Calculated properties

GaGeSe3 (P-31m)
functional: r²SCAN+rVV10
rms thermal displacement of Ga atoms parallel to c at 298 K: 0.165 Å
r.m.s. amplitude of thermal vibration of Ga transverse to the c-axis at T = 298 K: 0.107 Å
rms thermal displacement of Ge atoms parallel to c at 298 K: 0.137 Å
r.m.s. amplitude of thermal vibration of Ge transverse to the c-axis at T = 298 K: 0.089 Å
rms thermal displacement of Se atoms parallel to c at 298 K: 0.138 Å
r.m.s. amplitude of thermal vibration of Se transverse to the c-axis at T = 298 K: 0.098 Å

C7H7CaNO6 (C2/c), electron transport
functional: r²SCAN + SOC
remark: The electrons are so heavy that they may hop rather than move in bands, which the calculation assumes
thermopower S with 1e+18 carriers/cm³ at room temperature: -711 μV K⁻¹
thermopower S with 1e+19 carriers/cm³ at room temperature: -513 μV K⁻¹
thermopower S with 1e+20 carriers/cm³ at room temperature: -316 μV K⁻¹
thermopower S with 1e+21 carriers/cm³ at room temperature: -133 μV K⁻¹

Ba2NiIrO6 (Fm-3m)
functional: r²SCAN+U and HSE06
ε∞: 5.85
ionic dielectric constant: 12.7
refractive index: 2.42
Δn: 0.000
optical reflectivity at photon energies below Eg: 0.172
αel: 19.3 Å³ per formula unit

Ca3AlP3 (Pnma), at 600 K
functional: DFT-r2SCAN
force from third-order IFCs as % of that from second-order IFCs at classical thermal displacements: 26
percentage contribution of four-phonon processes to the scattering of heat-carrying phonons: 11
wave-like tunneling share of κL in percent: 22

PdSeO4 (C2/c), valence-band holes
functional: HSE06 + SOC
thermopower S with 1e+18 carriers/cm³ at 900 K: 826 μV K⁻¹
thermopower S with 1e+19 carriers/cm³ at 900 K: 628 μV K⁻¹
thermopower S with 1e+20 carriers/cm³ at 900 K: 429 μV K⁻¹
thermopower S with 1e+21 carriers/cm³ at 900 K: 230 μV K⁻¹

FeOCl (Pmmn), at 300 K
functional: r²SCAN+U+rVV10
lattice contribution to the thermal conductivity: 9.8 W m-1 K-1
lattice thermal conductivity κl in the absence of isotopic disorder: 10 W m-1 K-1
lattice thermal conductivity κL for 100 nm grains: 5.8 W m-1 K-1
lattice component of thermal diffusivity: 4.6 mm²/s
isochoric heat capacity Cv: 2.11 MJ/(m³ K)
heat-capacity-weighted anharmonic phonon linewidth as a percentage of frequency: 2.2

Cs3ReO5 (Cmcm), electrons
functional: HSE06 + SOC
maximum PF/τ at room temperature: 6.5 ×10¹⁰ W/(m K² s)
maximum PF/τ at 600 K: 7.8 ×10¹⁰ W/(m K² s)
maximum PF/τ at 900 K: 7.2 ×10¹⁰ W/(m K² s)

ZnHfO3 (R-3c)
functional: DFT-HSE06
ε∞: 4.09
refractive index: 2.02
Δn: 0.042
optical reflectivity at photon energies below Eg: 0.114
αel: 7.15 Å³ per formula unit

LaGeBO5 (P31), holes
functional: r²SCAN + SOC
thermopower S with 1e+18 carriers/cm³ at 900 K: 762 μV K⁻¹
thermopower S with 1e+19 carriers/cm³ at 900 K: 564 μV K⁻¹
thermopower S with 1e+20 carriers/cm³ at 900 K: 364 μV K⁻¹
thermopower S with 1e+21 carriers/cm³ at 900 K: 157 μV K⁻¹

AuInSe2 (I-42m), valence-band holes
functional: r²SCAN + SOC
maximum PF/τ at room temperature: 11 ×10¹⁰ W/(m K² s)
maximum PF/τ at 600 K: 25 ×10¹⁰ W/(m K² s)
maximum PF/τ at 900 K: 31 ×10¹⁰ W/(m K² s)

Mg2Rh5GaB2 (P4/mbm), electron transport
functional: r²SCAN + SOC
remark: The undoped crystal's own electrons and holes change the coefficient by 10 μV/K or more up to 10²¹ per cm³ at 300 K, up to 10²¹ at 600 K and up to 10²¹ at 900 K, and the second set's often at heavier doping and lower temperature too. Those values, of which some even have their sign reversed, hang on the overlap, and on giving electrons and holes the same relaxation time. r2SCAN can close a real gap
thermopower S with 1e+18 carriers/cm³ at 900 K: 25 μV K⁻¹
thermopower S with 1e+19 carriers/cm³ at 900 K: 25 μV K⁻¹
thermopower S with 1e+20 carriers/cm³ at 900 K: 26 μV K⁻¹
thermopower S with 1e+21 carriers/cm³ at 900 K: 28 μV K⁻¹

Rb3In(IO3)6 (P-1)
functional: DFT-r2SCAN
theoretical smallest valence-to-conduction band separation at the same k-point: 3.54 eV
theoretical Eg^SOC: 3.34 eV

Zr6ON (R-3)
functional: DFT-r2SCAN
vF,rms: 0.29 ×10⁶ m/s
electron–phonon coupling-weighted log-average phonon energy ħω_log: 21 meV
Allen–Dynes root-mean-square phonon frequency ω2: 27 meV
electron-phonon coupling constant λ times mean square phonon energy: 250 meV²
phonon energy ħω where cumulative λ(ω) reaches λ/2: 20 meV
maximum phonon energy: 63 meV

Sr2Bi2O5 (P21/m)
functional: DFT-r2SCAN
static dielectric constant: 9.4

Cu2SO4 (Fddd), electron transport
functional: r²SCAN + SOC
maximum PF/τ at room temperature: 4.3 ×10¹⁰ W/(m K² s)
maximum PF/τ at 600 K: 12 ×10¹⁰ W/(m K² s)
maximum PF/τ at 900 K: 21 ×10¹⁰ W/(m K² s)

Cu2AlCrO4 (P-3m1)
functional: r²SCAN+U
mean Cu on-site force constant: 170 N/m
mean Al on-site force constant: 298 N/m
mean Cr on-site force constant: 400 N/m
mean O on-site force constant: 278 N/m

Cd3BeO4 (Pmn21)
functional: DFT-r2SCAN
ε∞: 4.94
ionic dielectric constant: 5.50
refractive index: 2.22
Δn: 0.007
optical reflectivity at photon energies below Eg: 0.144
αel: 14.3 Å³ per formula unit

CaBiRuO6 (P-31c)
functional: DFT-r2SCAN
rms thermal displacement of Ca atoms parallel to c at 298 K: 0.080 Å
r.m.s. amplitude of thermal vibration of Ca transverse to the c-axis at T = 298 K: 0.090 Å
rms thermal displacement of Bi atoms parallel to c at 298 K: 0.092 Å
r.m.s. amplitude of thermal vibration of Bi transverse to the c-axis at T = 298 K: 0.067 Å
rms thermal displacement of Ru atoms parallel to c at 298 K: 0.083 Å
r.m.s. amplitude of thermal vibration of Ru transverse to the c-axis at T = 298 K: 0.064 Å

AgCr2Te4 (Fd-3m)
functional: r²SCAN+rVV10
mean Ag on-site force constant: 76 N/m
mean Cr on-site force constant: 131 N/m
mean Te on-site force constant: 110 N/m

Ba2LaWO6 (C2/m)
functional: r²SCAN+U
√⟨u²⟩ per Cartesian component for Ba at 0 K: 0.040 Å
√⟨u²⟩ per Cartesian component for La at 0 K: 0.032 Å
√⟨u²⟩ per Cartesian component for W at 0 K: 0.027 Å
√⟨u²⟩ per Cartesian component for O at 0 K: 0.066 Å

BaW2TeO9 (P21), at 300 K
functional: DFT-r2SCAN
lattice contribution to the thermal conductivity: 1.2 W m-1 K-1
lattice thermal conductivity κl in the absence of isotopic disorder: 1.2 W m-1 K-1
lattice thermal conductivity κL for 100 nm grains: 1.1 W m-1 K-1
lattice component of thermal diffusivity: 0.54 mm²/s
isochoric heat capacity Cv: 2.21 MJ/(m³ K)
heat-capacity-weighted anharmonic phonon linewidth as a percentage of frequency: 3.0

Sr2PtTiO6 (P21/c), at 300 K
functional: DFT-r2SCAN
force from third-order IFCs as % of that from second-order IFCs at classical thermal displacements: 15
percentage contribution of four-phonon processes to the scattering of heat-carrying phonons: 12
wave-like tunneling share of κL in percent: 16

Zn2VO4 (P4122)
functional: r²SCAN+U
remark: has imaginary modes
minimum phonon frequency (negative if imaginary): -246 1/cm
maximum phonon frequency: 708 1/cm

SrSnB2S6 (R-3), at 300 K
functional: DFT-r2SCAN
median mean free path of heat-carrying phonons: 18 nm
κ-weighted median phonon speed: 2.4 km/s
median heat-carrier lifetime: 7.2 ps